DFT results

| crystal | symmetry | theory | remark | result |
|---|---|---|---|---|
| monoclinic Cd2Si2AsP3 | No. 5 | r2SCAN | - | frequency of the lowest Γ-point optical mode (negative values denote imaginary frequencies) 63.68 cm⁻¹ |
| Na3AlGa2O6 | C2/m | HSE06 | - | calculated bandgap 5.47 eV |
| orthorhombic In2Al2N3As | No. 35 | LDA | - | volume per atom 15.0 A^3/atom |
| tetragonal V2NiPd5 | No. 139 | r2SCAN | doubtful; without LO-TO splitting | maximum zone-center phonon frequency (no LO-TO splitting) 257 cm⁻¹ |